Computed values

Compound	Symmetry	System	Theory	Result
MnMoTeO6	#18	at 300 kelvin	r2SCAN+U+rVV10	median phonon group velocity (heat-carrying modes) 2.1 km/s
AlAsO4 (aluminium arsenate)	#82	at 300 kelvin	r²SCAN	median phonon group velocity (heat-carrying modes) 3.6 km/s
YO(NO3) (yttrium oxynitrate)	#54	at 300 kelvin	r2SCAN+rVV10	v_median of heat carriers along the axis of smallest κ 1.5 km/s; κ-weighted median phonon lifetime for transport along the least conductive direction 5.3 ps
MgMo2O7 (magnesium dimolybdate)	#14	at 300 kelvin	r²SCAN	median group velocity of heat-carrying phonons along the direction of highest thermal conductivity 1.5 km/s; median relaxation time of heat-carrying phonons along the highest-κ direction 2.0 ps
pilsenite (Bi4Te3)	-	at 300 kelvin	r2SCAN+rVV10	v_median of heat carriers along the axis of smallest κ 0.64 km/s
AuSeO4	#2	at 300 kelvin	r2SCAN+rVV10	median group velocity of heat-carrying phonons along the direction of highest thermal conductivity 1.5 km/s; median relaxation time of heat-carrying phonons along the highest-κ direction 4.5 ps
orthorhombic vanadium(IV) oxide sulfate	-	at 300 kelvin	r2SCAN+U	median group velocity of heat-carrying phonons along the direction of highest thermal conductivity 2.7 km/s; median relaxation time of heat-carrying phonons along the highest-κ direction 3.0 ps
AgP2O6	Cmcm	at 600 K	r²SCAN	median group velocity of heat-carrying phonons along the direction of highest thermal conductivity 3.1 km/s; median relaxation time of heat-carrying phonons along the highest-κ direction 0.50 ps